La2SeS2 [#164] by r²SCAN+rVV10 → ΔE(VB1–VB2) 0.49 eV
AuNi3La2Si4 [#115] by r²SCAN → lanthanum 5d occupation number per atom 2.4, occupied La 5d band centre relative to EF -2.85 eV, lanthanum 4f occupation number per atom 0.2, occupied La 4f band centre relative to EF -2.04 eV, nickel 3d occupation number per atom 8.9, occupied Ni 3d band centre relative to EF -2.10 eV
Ni4SrB4 [#86] by r²SCAN → modulus of the nickel nuclear quadrupole coupling e²Qq/h 6.62 MHz, highest NQR transition frequency for Ni 3.64 MHz, B-site Vzz 1.33 ×10²¹ V/m², ηQ(B) 0.28, modulus of the boron nuclear quadrupole coupling e²Qq/h 1.30 MHz, highest NQR transition frequency for B 0.660 MHz
RhAgKF6 [#149] by r²SCAN → mean Rh spin magnetic moment including the spin polarization it induces 1 Bohr magnetons
Ga5Ru3Mg2 [#15] by r²SCAN → Mg-site Vzz -1.88 ×10²¹ V/m², ηQ(Mg) 0.77, modulus of the magnesium nuclear quadrupole coupling e²Qq/h 9.07 MHz, highest NQR transition frequency for Mg 2.49 MHz
Np2O4F [#166] by r²SCAN → DOS(EF) (with SOC) 0.84 per eV per atom
Ti5Cr2O13 [#2] by r²SCAN+U → E_f -3.04 eV/atom
NaCu2UBr8 [P-1] by r²SCAN+U → E_f -1.13 eV/atom